| crystal | space group | case | functional | remark | result | lab value |
|---|---|---|---|---|---|---|
| CaCu2SiS4 | I-42m | +1.6% uniaxial strain along [100] | optPBE-vdW | - | lowest optical phonon at the zone centre (negative if imaginary) 56.62 cm⁻¹ | - |
| AgCuAsO4 | I-4, #82 | - | HSE06 | doubtful: it relaxed to a cell whose proportions differ from the given one's by over 8% | lowest optical phonon at the zone centre (negative if imaginary) 65.64 cm⁻¹ | - |
| tungsten(VI) oxide | Pm-3m, #221 | +6.75% shear strain between [001] and [110] | LDA | - | lowest optical phonon at the zone centre (negative if imaginary) -264.6 cm⁻¹ | - |
| calcium gold antimonide (CaAuSb) | P6_3mc, #186 | +2.4% uniaxial strain along [1-100], other dimensions held | PBEsol | - | lowest optical phonon at the zone centre (negative if imaginary) 49.71 cm⁻¹ | - |
| RbSrH2F | P4/mmm, #123 | on the lattice of RbCaH2F | CAM-B3LYP | - | lowest optical phonon at the zone centre (negative if imaginary) -120.3 cm⁻¹ | - |
| MoO3 | P63 | +1.2% biaxial strain in the (10-10) plane | r2SCAN | - | lowest optical phonon at the zone centre (negative if imaginary) 149.1 cm⁻¹; mean electronic relative permittivity 5.496; long-wavelength refractive index (mean over directions) 2.344 | unstrained MoO3 (Pnma): electronic permittivity 5.7, refractive index 2.3 |
| MgLuZn intermetallic | P-62m, #189 | - | PBEsol | - | lowest optical phonon at the zone centre (negative if imaginary) 73.82 cm⁻¹ | - |
| CaScZn4 intermetallic | Pmmm, #47 | -2% biaxial strain in the (001) plane | r2SCAN | - | lowest optical phonon at the zone centre (negative if imaginary) 97.99 cm⁻¹ | - |
| L12 TiAl3 | Pm-3m | +4.5% shear strain between [110] and [001] | optB86b-vdW | - | lowest optical phonon at the zone centre (negative if imaginary) 247.3 cm⁻¹ | - |
| Cu2SiS3 | Cmc2_1, #36 | -2% biaxial strain in the (001) plane | r2SCAN | - | lowest optical phonon at the zone centre (negative if imaginary) 72.43 cm⁻¹ | - |
| Hf2CuSn intermetallic | P4/mmm, #123 | - | PBEsol | - | lowest optical phonon at the zone centre (negative if imaginary) 93.11 cm⁻¹ | - |
| RbZn4P2As | P4/mmm, #123 | - | PET-OMat-S (machine-learned potential) | - | lowest optical phonon at the zone centre (negative if imaginary) 38.84 cm⁻¹ | - |
| lanthanum cobalt tin boride (LaCo2Sn2B) | P4/mmm, #123 | - | PET-OMat-S (machine-learned potential) | - | lowest optical phonon at the zone centre (negative if imaginary) 62.12 cm⁻¹ | - |
| BaCu2SiSe2Te2 | C2, #5 | - | HSE12s | - | lowest optical phonon at the zone centre (negative if imaginary) 38.66 cm⁻¹ | - |
| cesium lead fluoride (Cs2PbF6) | P-3m1, #164 | - | vdW-DF3-opt2 | - | lowest optical phonon at the zone centre (negative if imaginary) 61.89 cm⁻¹ | - |
| Ga3P2As | I-4m2, #119 | - | PET-OMat-S (machine-learned potential) | - | lowest optical phonon at the zone centre (negative if imaginary) 80.26 cm⁻¹ | - |
| aluminum nitride | P4_2/mnm, #136 | -2% biaxial strain in the (110) plane | r2SCAN | - | lowest optical phonon at the zone centre (negative if imaginary) 115.8 cm⁻¹; mean lattice thermal conductivity at 300 K 269.0 W/(m K); lattice thermal conductivity across the c axis at 300 K 232.7 W/(m K); lattice thermal conductivity along the c axis at 300 K 341.5 W/(m K); mean lattice thermal conductivity at 300 K with a single isotope of each element 269.3 W/(m K) | unstrained AlN (P63mc): thermal conductivity 180 W/(m K) (ceramic, sintered), thermal conductivity 180 W/(m K) (substrate ceramic) |
| NbMo5PtAl intermetallic | Pmm2, #25 | - | PET-MAD-S 1.6 (machine-learned potential) | - | lowest optical phonon at the zone centre (negative if imaginary) 116.2 cm⁻¹ | - |
| seleninyl fluoride | P2_1/m, #11 | at 2 GPa | PBEsol+D3 | - | lowest optical phonon at the zone centre (negative if imaginary) 88.72 cm⁻¹ | - |
| BiSeO | I4/mmm | at 2 GPa | r2SCAN | - | lowest optical phonon at the zone centre (negative if imaginary) 52.81 cm⁻¹ | - |
| HfPt2Se5Te | Cm, #8 | - | r²SCAN+rVV10 | - | lowest optical phonon at the zone centre (negative if imaginary) 43.88 cm⁻¹ | - |
| NiIn2 intermetallic | I4/mcm, #140 | - | HSE06 | - | lowest optical phonon at the zone centre (negative if imaginary) 81.61 cm⁻¹ | - |
| silver tin gallium fluoride (AgSnGaF6) | P3, #143 | +1.5% biaxial strain in the (0001) plane | r2SCAN | - | lowest optical phonon at the zone centre (negative if imaginary) 70.57 cm⁻¹; mean electronic relative permittivity 2.956; long-wavelength refractive index (mean over directions) 1.719; birefringence (extraordinary less ordinary index) -0.090 | - |
| Al3BN4 | P-43m | - | PBEsol | - | lowest optical phonon at the zone centre (negative if imaginary) 331.4 cm⁻¹; mean electronic relative permittivity 4.893; long-wavelength refractive index (mean over directions) 2.212; birefringence (extraordinary less ordinary index) 0.000 | - |
| BiInSb2S6 | Imm2, #44 | - | PBEsol | - | lowest optical phonon at the zone centre (negative if imaginary) -103.6 cm⁻¹ | - |
| CaLaAgSeTe2 | Cmcm, #63 | - | r2SCAN | - | lowest optical phonon at the zone centre (negative if imaginary) 40.67 cm⁻¹ | - |
| SnSb2S2Te2 | R3m | +0.8% uniaxial strain along [1-100] | r²SCAN+rVV10 | - | lowest optical phonon at the zone centre (negative if imaginary) 17.50 cm⁻¹ | - |
| scheelite-type LuVO4 | I41/a | - | PBEsol | - | lowest optical phonon at the zone centre (negative if imaginary) 111.2 cm⁻¹; mean lattice thermal conductivity at 300 K 5.635 W/(m K); lattice thermal conductivity across the c axis at 300 K 5.929 W/(m K); lattice thermal conductivity along the c axis at 300 K 5.046 W/(m K); mean lattice thermal conductivity at 300 K with a single isotope of each element 5.637 W/(m K) | LuVO4 (I41/amd): thermal conductivity 8 W/(m K) (single crystal, along c, undoped, approximate literature average), thermal conductivity 7.5 W/(m K) (single crystal, along a, undoped, approximate literature average) |
| BiSb3STe5 | Pm, #6 | - | rVV10 | doubtful: differences from other cells or methods may come from unequal k-meshes, smearings or other settings | lowest optical phonon at the zone centre (negative if imaginary) 32.43 cm⁻¹ | - |
| cesium bismuth fluoride (CsBi2F7) | Cmmm, #65 | - | r2SCAN | - | lowest optical phonon at the zone centre (negative if imaginary) -71.82 cm⁻¹; mean electronic relative permittivity 2.729; long-wavelength refractive index (mean over directions) 1.652 | - |
| K2ZrTeO6 | Fm-3m, #225 | - | r²SCAN+D3(BJ) | - | lowest optical phonon at the zone centre (negative if imaginary) 140.8 cm⁻¹; mean electronic relative permittivity 3.939; long-wavelength refractive index (mean over directions) 1.985; birefringence (extraordinary less ordinary index) 0.000 | - |
| Mo2STe3 | P-3m1, #164 | -1% biaxial strain in the (0001) plane | rVV10 | - | lowest optical phonon at the zone centre (negative if imaginary) 14.66 cm⁻¹ | - |